| Compound | Space group | Functional | Number of 3p electrons per aluminum atom in filled states | Occupied Al 3p band center relative to the Fermi level [eV] | Number of 4s electrons per germanium atom in filled states | Occupied Ge 4s band center relative to the Fermi level [eV] | Number of 4p electrons per germanium atom in filled states | Occupied Ge 4p band center relative to the Fermi level [eV] |
|---|---|---|---|---|---|---|---|---|
| tetragonal Al3Ge4MgSr2 | P-4m2, No. 115 | r²SCAN | 2.1 | -4.58 | 1.4 | -8.84 | 3.4 | -3.22 |